Calculated properties

formula & space group & system & functional & remark & result \\
\hline
amorphous Ga-Zn-O with Ga:Zn = 1:1 & - & O atom (bonded to 3 Ga; 2.12 Å from the defect) at an O vacancy (charge +2; the missing O was bonded to 2 Ga and 1 Zn; nearest metals Ga at 2.0 Å, Ga at 2.1 Å, Zn at 2.5 Å, Ga at 3.3 Å and Ga at 3.4 Å) & HSE06 on r2SCAN geometries & such values missed their lab check; a learned potential made the glass & ¹⁷O quadrupole coupling C_Q (eQV_zz/h) 6.02 MHz \\
TiO$_{2}$ in the anatase structure with 1 Ti vacancy accompanying 4 Ti-site Sb per 16 formula units & - & lowest-energy config. found, stress σ = 0, s.g. P1, ideal anatase axes a ≤ b & DFT-PBEsol & not checked against measurements & lattice parameter a 3.814 angstrom; length of lattice vector b 3.840 angstrom; cell length c 9.669 angstrom; volume per f.u. 35.41 Å³; largest cell-angle deviation Δθ$_{max}$ from 90° 0.2 degrees \\
gas-phase protolysis TaH3Cp2 + CH3OH → TaH2(CH3O)Cp2 + H2 & - & - & ωB97M-V//ωB97X-D3(BJ) & - & Eckart tunnelling correction κ for the highest-energy TS at 100 °C 1.5; Eckart tunnelling correction κ for the highest-energy TS at 200 °C 1.3; Eckart tunnelling correction κ for the highest-energy TS at 300 °C 1.2; Eckart tunnelling correction κ for the highest-energy TS at 400 °C 1.1 \\
TiN/AlN/TiN stack in short circuit ((0001)-oriented wurtzite film, Ti-terminated (111) electrodes) & - & 8 cation planes thick, rock-salt TiN strained to fit the film, abrupt single-domain model, with 1 N added for each outermost cation at its top interface, polarized toward the top interface & PBEsol on r2SCAN+rVV10 geometries & not checked against measurements; includes any change in the interface's reconstruction & energy relative to the stoichiometric interface (N$_{2}$ reference at 0 K, uncorrected) -2.56 eV per N added \\
gas-phase reaction between SiHCl$_{3}$ and atomic Br yielding SiCl$_{3}$ and HBr by abstraction & - & - & r2SCAN-D4//ωB97X-D3(BJ) & - & ΔH$_{rxn}$ at 298 K -0.1 kJ mol⁻¹ \\
4H-carborundum & - & Be$_{C}$, 4H phase, q = +2, C lattice site with 4 C–Si distances of 1.89 Å & DFT-r2SCAN & such values missed their lab check; the frozen core may make Si's shifts 10 to 20% too large & initial-state Si 2p core-level binding energy shift relative to pristine bulk for an atom 1.9 Å from the defect center (3rd highest value among 3 inequivalent site types at that distance) 1.07 eV; initial-state Si 2p core-level shift (ΔBE) from pristine bulk for one atom in the shell 1.9 Å from the defect center, ranked 2nd of the shell's 3 site classes by decreasing value 1.21 eV; initial-state Si 2p core-level binding-energy shift relative to the perfect crystal (single atom 1.9 Å from the defect center, highest value among 3 inequivalent sites at that distance) 1.32 eV; initial-state chemical shift of the silicon 2p binding energy for one atom 2.8 Å from the centre of the defect, referenced to the perfect lattice 0.64 eV; initial-state Si 2p core-level shift (CLS) in binding energy vs. pristine bulk, mean over 2 atoms 2.9 Å from the defect centre 1.12 eV; initial-state chemical shift of the silicon 2p binding energy for one atom 3.0 Å from the centre of the defect, referenced to the perfect lattice 1.18 eV \\
CuPd & Pm$\bar{3}$m, #221 & under uniaxial tension along [100], all other stress components relaxed & DFT-r2SCAN & not checked against measurements; in r2SCAN an instability sets in before the peak & ε$_{eng}$ at peak tensile stress 7.5 % \\
the reaction Ru(cymene)(tmm)* + O* → Ru(cyclo[C(C(CH3)2)CHCHC(CH3)CHCH])(tmm)* + OH* on Ru(0001) & - & cymene: p-cymene, tmm: trimethylenemethane & harmonic transition-state theory on r2SCAN+rVV10//rev-vdW-DF2 & the same calculation in rev-vdW-DF2 missed its lab check on barriers; an adsorbate's ring lies on the surface, and has nearly left its metal; only an estimate, as no saddle converged & log10 of the site-normalized backward rate constant in s⁻¹ at unit coverages, 300 °C -22.2 \\